With PBEsol ΔSCF on r2SCAN+rVV10 geometries, we obtain for a surface As atom (bonded to 3 Ga and As; 0.2 Å below the adsorbate-free surface's top heavy atom) beside reacted SF6 (split into F3S (with no bond to the surface) and 3 × F (on Ga)) on pristine GaAs (110) facet (0.74 nm⁻² coverage) (remark: its lab check passed, but had no case like this; other products may be lower) an As 3d5/2 binding energy shift relative to the substrate peak of 0.25 eV.